Simulation summary

At the HSE06@PBE level, a sheet of WMoSe4 (+1% equibiaxial in-plane strain) shows an E_vac − E_VBM of 5.40 eV.

According to GGA-PBEsol, Ga2Al2Sb3As (Fmm2) (remark: doubtful: the gap is so narrow that the bands may be inverted) has an electron band mass of 0.11 mₑ.